DFT-r2SCAN run on diamond-cubic germanium, (H_i + B_Ge) complex, at the measured lattice, charge 0, C3v symmetry, atom: the defect's B, with 1 H and 3 Ge as neighbours finished: Einstein frequency along the stiffest axis (all other atoms fixed) = 590 1/cm, Einstein wavenumber along the intermediate principal axis (all other atoms fixed) = 552 1/cm, Einstein wavenumber along the softest principal axis (all other atoms fixed) = 552 1/cm
transition-state theory on r2SCAN+rVV10 run on single Si adatom on clean GaN(10-10) (remark: this method missed its lab check on barriers; the adatom is metastable, as it's lower once it enters or rearranges the surface; the program warned about an electronic state) finished: per-path rate constant for hopping in the direction with the second-lowest barrier at 25 °C = 2.9e-23 s⁻¹, per-path rate constant for hopping in the direction with the second-lowest barrier at 100 °C = 3.2e-16 s⁻¹, per-path rate constant for hopping in the direction with the second-lowest barrier at 250 °C = 3.4e-08 s⁻¹, per-path rate constant for hopping in the direction with the second-lowest barrier at 400 °C = 0.00097 s⁻¹
RPBE run on H2O on unpassivated, bare Ni(111), molecular adsorption, coverage 1.20 nm⁻² (remark: the same calculation in r2SCAN+rVV10 missed its lab check) finished: E_ads (negative for stable adsorption) = -0.09 eV
DFT-HSE06 run on orthorhombic germanium(II) selenide, F_Se, using elemental reference phases for the atomic chemical potentials (remark: not checked against measurements) finished: midgap formation energy = -1.47 eV, defect charge state q (EF at midgap) = 1 e, E_f(q = +1, EF = E_VBM) = -2.14 eV, E_f(q = -1, EF = E_VBM) = -0.35 eV
DFT-r2SCAN run on Ta solutes at the symmetric Σ3 (111)[1-10] tilt boundary in bcc Mo, substitutional (Mo replaced), solute loading 2.91 atoms per nm² (remark: the solute's site lies off the boundary plane) finished: shortest Ta–Mo interatomic distance = 2.69 angstrom, q_Bader(Ta solute) = 0.66 e, expansion normal to the boundary relative to the clean boundary = 0.04 angstrom
B2GP-PLYP-D3(BJ)//ωB97X-D3(BJ) run on gas-phase ion-pair formation e⁻ + MoMeF3 → MoF3⁻ + CH3⁺ + e⁻ (remark: not checked against measurements; a ground state's spin is unsure) finished: reaction threshold energy from thermochemistry at 0 K = 10.82 eV
DFT-r2SCAN run on N-doped amorphous Ga-Zn-O (one N_O, Ga:Zn = 2:1), charge +1, as N bonded to an O, with O bonded to Ga at 1.88 Å, Ga at 2.12 Å, and N bonded to Ga at 1.92 Å, Ga at 1.93 Å, Ga at 1.96 Å (remark: a learned potential made the glass) finished: length of the O–N bond = 1.523 angstrom, harmonic wavenumber of the highest localised defect vibration (host immobilised) = 850 1/cm, Bader charge on that O atom = -0.88 e, Bader charge on that N atom = -0.95 e
rev-vdW-DF2 run on N(CH3)2 adsorbed on Ru/Si-terminated CsCl-type RuSi(110) (remark: this method missed its lab check) finished: formation energy relative to CH4(g), NH3(g) and H2(g) = 1.49 eV
ωB97M-V//ωB97X-D3(BJ) run on electron-attachment-induced NH2 loss from gas-phase CuF(NH2) giving CuF⁻ (remark: not checked against measurements; the double hybrid and the other functionals disagree) finished: reaction threshold energy from thermochemistry at 0 K = 1.38 eV
r2SCAN-D4//PBE0-D3(BJ) run on the gas-phase reaction MoHCl4 → MoCl3 + HCl (remark: not checked against measurements; the products need a change of spin) finished: one-step enthalpy of the transition state relative to the reactants at 298 K = 117.8 kJ mol⁻¹
r2SCAN + transition-state theory run on H interstitial in amorphous In-Ga-Zn-O (In:Ga:Zn = 2:1:1), independent structural model 8 with 171 atoms (remark: a learned potential made the glass; not checked against measurements) finished: H/D diffusivity ratio, DH/DD, at 100 °C = 2.3, H/D diffusivity ratio, DH/DD, at 200 °C = 1.9, H/D diffusivity ratio, DH/DD, at 300 °C = 1.7, H/D diffusivity ratio, DH/DD, at 400 °C = 1.5
r2SCAN on HSE06 geometries run on hafnon (hafnium(IV) silicate), Al_Si, charge 0, spin 1/2, about Cs symmetry, nucleus: O with 1 Si at 1.63 Å and 2 Hf at 2.12 to 2.27 Å, 2.8 Å from the atom with the most spin, mean of 2 alike (remark: a lower, rearranged state exists; in a test radical the isotropic part was over 25% off the all-electron value) finished: ¹⁷O isotropic hyperfine coupling constant = -4.11 MHz, ¹⁷O anisotropic hfi parameter (A∥ − a)/2 = -4.84 MHz
r2SCAN + Boltzmann transport run on fcc Ir(111) under a monolayer of hexagonal BN, surface area per cell: 102 Å² (remark: this method missed its lab check) finished: drift-momentum loss fraction 1 − p on electron scattering (specular = 0) = 0.511, resistivity increase due to surface scattering times film thickness, per surface, for thick films = 3.00 μΩ cm nm
HSE06 on r2SCAN geometries run on bulk SiGe (F-43m) in which 3.7% of the germanium sites are occupied by gallium (impurity density 8.7×10²⁰ cm⁻³), non-SOC calculation, ordered alloy host at its undoped r2SCAN lattice constants, periodic neutral impurity array (remark: not checked against measurements) finished: doped-to-undoped band velocity ratio at the Fermi surface, corrected for supercell band folding = 1.01, band-unfolding weight on the Fermi surface = 94 %, site-projected band weight on Ga (Fermi surface) = 5.1 %, percentage contribution of the replaced atom to the undoped band at the Fermi level = 2.2 %
r2SCAN with a full core hole run on amorphous InGaZnO4 quenched at 270 K/ps, O atom (neighbours Ga at 1.83 Å (which has 4 O), Ga at 1.93 Å (5 O), Zn at 1.95 Å (4 O)), defect-free, melt-quenched sample 4, broadened by 1 eV, energy scale aligned to the experimental peak of ZnO (remark: not checked against measurements; a learned potential made the glass) finished: O K-edge XAS cross section at the maximum of the sole peak = 1.32 Mb
ωB97M-V//ωB97X-D3(BJ) run on the gas-phase dissociative electron attachment e⁻ + Co(EtCp) → Co + EtCp⁻ (remark: not checked against measurements; unsure, as CCSD(T) disagrees) finished: reaction threshold energy from thermochemistry at 0 K = 1.28 eV
r2SCAN+rVV10//rev-vdW-DF2 run on reaction Ta((CH3)3CN)(N(CH3)2)2* → Ta((CH3)3CN)(N(CH3)2)* + N(CH3)2* on Si-terminated TaSi2(10-12) (remark: the same calculation in rev-vdW-DF2 missed its lab check; the barrier may be too low, as DFT didn't follow the whole path) finished: reaction barrier measured from the adsorbed reactant = 0.07 eV
DFT-r2SCAN run on S in the symmetric tilt Σ3(112)/[1-10] GB of fcc Ir, solute replacing Ir at 1.2 Å from the GB plane, coverage of 1 atom per 0.72 nm² (remark: this method missed its lab check) finished: solute segregation energy, referenced to a substitutional site in bulk Ir (negative values favour segregation) = -0.72 eV
HSE06 on r2SCAN geometries run on amorphous phase of In-Ga-Zn-O with 1:1:2 cation stoichiometry, Zn atom (bonded to 4 O at 1.90 to 2.26 Å), melt-quench model no. 4, without defects (remark: such values missed their lab check; a learned potential made the glass) finished: ⁶⁷Zn quadrupolar coupling constant C_Q = 38.0 MHz
B2GP-PLYP-D3(BJ)//ωB97X-D3(BJ) run on gaseous Si(OMe)3(OEt), name: ethoxytrimethoxysilane (remark: not checked against measurements) finished: vertical IP = 10.25 eV, adiabatic ionisation energy = 9.51 eV
LAK + Boltzmann transport with a constant relaxation time run on HfOsGe (No. 189), r2SCAN-relaxed structure (remark: the same calculation in r2SCAN missed its lab check on Hall coefficients for a constant mean free path; a component's sign depends on the scattering that is assumed; so anisotropic that a polycrystal's value can lie far from the mean) finished: ordinary Hall coefficient for B ∥ a and ωcτ ≪ 1 at 295 K (RH < 0 for electrons) = 0.797 ×10⁻¹⁰ m³/C, RH (ordinary, B → 0, B ∥ c, T = 295 K, negative if electron-like) = -19.6 ×10⁻¹⁰ m³/C, directionally averaged low-field Hall coefficient R0 at T = 295 K = -5.99 ×10⁻¹⁰ m³/C
B3LYP-D4/C-PCM with no outer waters run on [In(CH4N2O)(H2O)5]³⁺(aq), octahedral, singlet, ligand bound by 1 carbonyl O; ligand, in any protonation state: urea finished: O–H bond length of the H with the most positive partial charge = 0.974 angstrom, zero-point vibrational energy = 495.9 kJ mol⁻¹, CN(In) = 6
a collision-limit estimate on ωB97M-V//PBE0-D3(BJ) run on gas-phase reaction [Sr(NEtMe)2]2 → 2 Sr(NEtMe)2 (remark: not checked against measurements) finished: log₁₀ of the upper-bound high-pressure-limit rate coefficient in s⁻¹ at 200 °C = -7.8, log₁₀ of the upper-bound high-pressure-limit rate coefficient in s⁻¹ at 300 °C = -3.1, log₁₀ of the upper-bound high-pressure-limit rate coefficient in s⁻¹ at 400 °C = 0.3
DFT (LDA) run on GaN (wurtzite), Be content 25% and Si content 25% of cation sites, stress-free, Ga24Be12Si12N48 SQS supercell, one configuration (remark: not checked against measurements) finished: thickness-mode electromechanical coupling coefficient kt² = 1.1 %
r2SCAN + spin-orbit coupling run on YRuSi (No. 62), r²SCAN meta-GGA geometry, axes labelled c, a, b from longest to shortest finished: specific Sharvin conductance, (001) plane = 0.424 ×10¹⁵ S/m², specific Sharvin conductance, (100) plane = 0.295 ×10¹⁵ S/m², specific Sharvin conductance, (010) plane = 0.549 ×10¹⁵ S/m², specific Sharvin conductance, (110) plane = 0.493 ×10¹⁵ S/m², specific Sharvin conductance, (101) plane = 0.370 ×10¹⁵ S/m², specific Sharvin conductance, (011) plane = 0.526 ×10¹⁵ S/m²
r2SCAN-D4//ωB97X-D3(BJ) run on the gas-phase dissociation InCpMe2 → InMe2 + Cp (remark: not checked against measurements) finished: D_0 = 2.43 eV
DFT-HSE06 run on wurtzite zinc monoxide (No. 186), P_O, most favourable atomic arrangement for each defect charge (remark: not checked against measurements) finished: acceptor ionization energy (0/-1) = 1.81 eV, pressure coefficient of the (0/-1) transition level relative to the valence band maximum = 0 meV/GPa, pressure dependence of the (0/-1) level depth below EC, d(EC − ET)/dP = 16 meV/GPa; vs lab value: ZnO (P63mc): defect level above the valence band 123 meV (for P, acceptor, photoluminescence)
harmonic transition-state theory on r2SCAN+rVV10//rev-vdW-DF2 run on elementary step Mo(H2O)(NH2)* → Mo(NH2)* + H2O* on the Mo/N termination of β-Mo2N(001) (remark: the same calculation in rev-vdW-DF2 missed its lab check on barriers; the saddle is mainly another motion than the bond's breaking) finished: log₁₀ of the forward rate constant kf (s⁻¹) at 200 °C = 6.6, log₁₀ of the forward rate constant kf (s⁻¹) at 300 °C = 7.8, log₁₀ of the forward rate constant kf (s⁻¹) at 400 °C = 8.6, lg(k_rev/s⁻¹) at 300 °C, site-normalised, unit coverages = 8.7
DFT-PBEsol run on monoclinic HfO2 (P21/c), Na migration by the interstitial mechanism, path: the lowest for long-range travel within one plane, charge +1 (remark: a rival form or path lies close; not checked against measurements) finished: pressure derivative of the migration barrier, dE_m/dP = 1.7 Å³, rate of change of the diffusion barrier with equibiaxial tensile strain in the (001) plane = -169 meV/%, strain sensitivity of the diffusion (migration) barrier, ∂Em/∂ε, uniaxial stress along [100], tension positive = 0 meV/%
r2SCAN with a full core hole run on amorphous In-Ga mixed oxide with a molar In-to-Ga ratio of 3:1, O atom (neighbours In at 2.15 Å (which has 5 O), In at 2.16 Å (5 O), In at 2.30 Å (6 O), In at 2.33 Å (6 O); 1.95 Å from the defect) at an O vacancy (charge +2; the missing O was bonded to 4 In; nearest metals In at 2.0 Å, In at 2.2 Å, In at 2.3 Å, In at 3.0 Å and Ga at 3.2 Å), 1 eV broadening, energies calibrated against the measured ZnO peak (remark: such values missed their lab check; a learned potential made the glass) finished: O K-edge absorption onset at a cross section of 0.25 Mb = 531.07 eV, centroid energy of the O K-edge absorption spectrum between 528 and 548 eV = 538.29 eV, oxygen K-edge absorption peak energy (1st of 4 peaks) = 532.5 eV, photon energy of O K-edge absorption peak 2 of 4 = 539.5 eV, energy of the 3rd of 4 peaks in the O K-edge XAS spectrum = 544.5 eV, oxygen K-edge absorption peak energy (4th of 4 peaks) = 546.8 eV
DD-PBE0 on r2SCAN+rVV10 geometries run on anatase polymorph of TiO2 with 1 Sc and 1 V incorporated substitutionally at Ti sites for every 16 formula units, lowest in energy of the arrangements tried, cell shape and volume relaxed, space group P1 (remark: not checked against measurements) finished: theoretical energy gap = 3.33 eV
vdW-DF2 run on adsorbed CO2 on the distorted bare c-TaN(100) surface, molecular adsorption, coverage 0.65 nm⁻² (remark: the thin slab distorts; the surface is metastable, as it has a lower form; a bond of the surface opens) finished: shortest O-Ta bond length between adsorbate and surface = 2.00 angstrom